First-principles data

Q: What does binary-encounter-Bethe (BEB) theory on Hartree-Fock orbitals with an ωB97M-V threshold give for gaseous MoO(NMe2)2 (name: bis(dimethylamido)oxomolybdenum) (remark: not checked against measurements; Hartree-Fock's electronic state may differ from DFT's)?
A: The total electron ionization cross section at 8 eV is 0.497 Å², the total electron ionization cross section at 10 eV is 1.11 Å², the total electron ionization cross section at 12 eV is 1.99 Å², the total electron ionization cross section at 15 eV is 3.63 Å², the total electron ionization cross section at 20 eV is 7.85 Å² and the total electron ionization cross section at 30 eV is 14.4 Å².

Task: estimate the binary-encounter-Bethe (BEB) theory on Hartree-Fock orbitals with an ωB97M-V threshold result for gaseous SiH2(thf) (name: dihydrido(tetrahydrofuran)silicon) (remark: not checked against measurements).
Answer: total electron ionization cross section at 8 eV 0.273 Å², total electron ionization cross section at 10 eV 1.18 Å², total electron ionization cross section at 12 eV 2.06 Å², total electron ionization cross section at 15 eV 3.56 Å², total electron ionization cross section at 20 eV 6.64 Å² and total electron ionization cross section at 30 eV 11.3 Å²

Task: estimate the binary-encounter-Bethe (BEB) theory on Hartree-Fock orbitals with an ωB97M-V threshold result for gaseous SrCl (name: strontium monochloride) (remark: not checked against measurements).
Answer: total electron ionization cross section at 8 eV 1.83 Å², total electron ionization cross section at 10 eV 2.84 Å², total electron ionization cross section at 12 eV 3.82 Å², total electron ionization cross section at 15 eV 5.49 Å², total electron ionization cross section at 20 eV 7.26 Å² and total electron ionization cross section at 30 eV 8.70 Å²

Q: What does binary-encounter-Bethe (BEB) theory on Hartree-Fock orbitals with an ωB97M-V threshold give for gaseous Co(CO)2(NO) (name: dicarbonyl(nitrosyl)cobalt) (remark: not checked against measurements; its ionization threshold is unsure; Hartree-Fock's electronic state may differ from DFT's; spin-contaminated)?
A: The total electron ionization cross section at 8 eV is 0.0108 Å², the total electron ionization cross section at 10 eV is 0.163 Å², the total electron ionization cross section at 12 eV is 0.450 Å², the total electron ionization cross section at 15 eV is 0.942 Å², the total electron ionization cross section at 20 eV is 2.14 Å² and the total electron ionization cross section at 30 eV is 5.12 Å².

Task: estimate the binary-encounter-Bethe (BEB) theory on Hartree-Fock orbitals with an ωB97M-V threshold result for gaseous HfCl(NMe2) (name: chloro(dimethylamido)hafnium) (remark: not checked against measurements; Hartree-Fock's electronic state may differ from DFT's; the spin-orbit correction may lower a closed shell slightly too much).
Answer: total electron ionization cross section at 8 eV 0.495 Å², total electron ionization cross section at 10 eV 1.39 Å², total electron ionization cross section at 12 eV 2.33 Å², total electron ionization cross section at 15 eV 4.16 Å², total electron ionization cross section at 20 eV 7.54 Å² and total electron ionization cross section at 30 eV 12.0 Å²

Q: What does binary-encounter-Bethe (BEB) theory on Hartree-Fock orbitals with an ωB97M-V threshold give for gaseous ZrMe (name: methylzirconium) (remark: not checked against measurements; Hartree-Fock's electronic state may differ from DFT's; a ground state's spin is unsure)?
A: The total electron ionization cross section at 8 eV is 0.929 Å², the total electron ionization cross section at 10 eV is 2.12 Å², the total electron ionization cross section at 12 eV is 3.26 Å², the total electron ionization cross section at 15 eV is 4.68 Å², the total electron ionization cross section at 20 eV is 6.69 Å² and the total electron ionization cross section at 30 eV is 8.69 Å².

Task: estimate the binary-encounter-Bethe (BEB) theory on Hartree-Fock orbitals with an ωB97M-V threshold result for gaseous RhCp(py) (name: (cyclopentadienyl)(pyridine)rhodium) (remark: not checked against measurements; Hartree-Fock's electronic state may differ from DFT's).
Answer: total electron ionization cross section at 8 eV 0.173 Å², total electron ionization cross section at 10 eV 0.836 Å², total electron ionization cross section at 12 eV 2.13 Å², total electron ionization cross section at 15 eV 4.86 Å², total electron ionization cross section at 20 eV 10.3 Å² and total electron ionization cross section at 30 eV 18.8 Å²

Task: estimate the binary-encounter-Bethe (BEB) theory on Hartree-Fock orbitals with an ωB97M-V threshold result for gaseous Zr(NMe2)4 (name: tetrakis(dimethylamido)zirconium (TDMAZ)) (remark: not checked against measurements; Hartree-Fock's electronic state may differ from DFT's).
Answer: total electron ionization cross section at 8 eV 0.205 Å², total electron ionization cross section at 10 eV 1.28 Å², total electron ionization cross section at 12 eV 2.66 Å², total electron ionization cross section at 15 eV 5.66 Å², total electron ionization cross section at 20 eV 13.0 Å² and total electron ionization cross section at 30 eV 24.2 Å²

Task: estimate the binary-encounter-Bethe (BEB) theory on Hartree-Fock orbitals with an ωB97M-V threshold result for gaseous AlMe(acac) (name: (acetylacetonato)(methyl)aluminium) (remark: not checked against measurements).
Answer: total electron ionization cross section at 8 eV 0.724 Å², total electron ionization cross section at 10 eV 1.31 Å², total electron ionization cross section at 12 eV 2.10 Å², total electron ionization cross section at 15 eV 3.61 Å², total electron ionization cross section at 20 eV 7.34 Å² and total electron ionization cross section at 30 eV 13.2 Å²

Q: What does binary-encounter-Bethe (BEB) theory on Hartree-Fock orbitals with an ωB97M-V threshold give for gaseous YI (name: yttrium monoiodide) (remark: not checked against measurements; Hartree-Fock's electronic state may differ from DFT's)?
A: The total electron ionization cross section at 8 eV is 1.12 Å², the total electron ionization cross section at 10 eV is 2.39 Å², the total electron ionization cross section at 12 eV is 4.12 Å², the total electron ionization cross section at 15 eV is 6.56 Å², the total electron ionization cross section at 20 eV is 9.13 Å² and the total electron ionization cross section at 30 eV is 11.3 Å².

Task: estimate the binary-encounter-Bethe (BEB) theory on Hartree-Fock orbitals with an ωB97M-V threshold result for gaseous HfMeF2 (name: difluoro(methyl)hafnium) (remark: not checked against measurements; Hartree-Fock's electronic state may differ from DFT's).
Answer: total electron ionization cross section at 8 eV 0.0455 Å², total electron ionization cross section at 10 eV 0.348 Å², total electron ionization cross section at 12 eV 0.686 Å², total electron ionization cross section at 15 eV 1.31 Å², total electron ionization cross section at 20 eV 2.94 Å² and total electron ionization cross section at 30 eV 5.60 Å²

Task: estimate the binary-encounter-Bethe (BEB) theory on Hartree-Fock orbitals with an ωB97M-V threshold result for gaseous InMe(acac) (name: (acetylacetonato)(methyl)indium) (remark: not checked against measurements).
Answer: total electron ionization cross section at 8 eV 0.204 Å², total electron ionization cross section at 10 eV 0.670 Å², total electron ionization cross section at 12 eV 1.46 Å², total electron ionization cross section at 15 eV 2.95 Å², total electron ionization cross section at 20 eV 6.90 Å² and total electron ionization cross section at 30 eV 13.1 Å²